PET-OMat-S (machine-learned potential) gives MgCu4Al (space group F-43m) an atomic volume of 13.7 Å3/atom.

DFT-PBEsol gives Cs4Pt2S2TeSe (space group Cm) (at 2 GPa) an atomic volume of 29.2 Å3/atom.